wurtzite zinc oxide (P63mc), C on the O site, charge 0, spin 1, about C1 symmetry, nucleus: Zn with 3 O at 1.96 to 2.00 Å and 1 C at 2.01 Å, 2.01 Å from the atom with the most spin by r2SCAN on HSE06 geometries → quadrupole coupling constant of ⁶⁷Zn 5.92 MHz, N↑ − N↓ in the atom's Voronoi cell 0.084 electrons
InGaZnO4 (IGZO) (P2/m), Al–Zn defect pair (Al(Ga)–Zn(Ga)), Ga and Zn ordered in rows, charge 0, spin 1/2, about Cs symmetry, nucleus: Zn with 4 O at 1.94 to 1.99 Å, part of the defect, 2.54 Å from the atom with the most spin by DD-PBE0 on HSE06 geometries → quadrupole coupling constant of ⁶⁷Zn 7.55 MHz, N↑ − N↓ in the atom's Voronoi cell 0.006 electrons